1. tetragonal spinel cobalt manganite, start: r²SCAN: spin-polarised G0W0@r²SCAN (with PBEsol+U's spin-orbit coupling added) G0W0 quasiparticle band gap including spin-orbit coupling (r2SCAN starting point) 1.77 eV, CBM spin splitting (G0W0+SOC, r²SCAN starting point) 0.00 eV, E(lowest empty d) − E_CBM (G₀W₀/r²SCAN + SOC) 0.00 eV
2. V2SiO5 (space group Fddd), start: r²SCAN: spin-polarised G0W0@r²SCAN (with r²SCAN+U's spin-orbit coupling added) G0W0 quasiparticle band gap including spin-orbit coupling (r2SCAN starting point) 2.06 eV, CBM spin splitting (G0W0+SOC, r²SCAN starting point) 0.00 eV, E(lowest empty d) − E_CBM (G₀W₀/r²SCAN + SOC) 0.00 eV